Calculated properties

Crystal, System, Theory, Remark, Result
unsupported (011) nanosheet comprising 8 cationic layers of orthorhombic Pca21-HfO2, "clean slab at +1.5% equibiaxial strain, polar axis along [001]", HSE06 on r²SCAN+rVV10 geometries, not checked against measurements; it may have no barrier to the lower form; only metastable; the k-mesh can miss a band edge, depth of the bulk conduction band minimum below the vacuum level of the positive polar face -0.04 eV; E_vac − E_CBM(bulk) at the negative polar face 1.79 eV
a free-standing (001) film of 4 cation layers cut from antipolar orthorhombic (Pbca) ZrO2, "indexed on a 10.1 × 5.3 × 5.1 Å cell, bare", r²SCAN+rVV10, not checked against measurements; it may have no barrier to the lower form; only metastable; the k-mesh can miss a band edge, "electron affinity from the bulk CBM, averaged over both surfaces 2.95 eV"
a free-standing (110) film of 16 cation layers cut from polar orthorhombic (Pca21) Hf0.5Zr0.5O2, "polar axis c, Hf and Zr in alternate planes, bare", r²SCAN+rVV10, not checked against measurements; the k-mesh can miss a band edge, "electron affinity from the bulk CBM, averaged over both surfaces 1.58 eV"
"substrate-free TiO2 film (tetragonal rutile, P42/mnm) with (100) orientation and 6 layers of cations", "2×2 lateral supercell (A = 54 Å²), top and bottom surfaces each carrying 3 NH3", r²SCAN+rVV10, not checked against measurements; sensitive to the arrangement of H; the k-mesh can miss a band edge, "electron affinity from the bulk CBM, averaged over both surfaces 2.63 eV"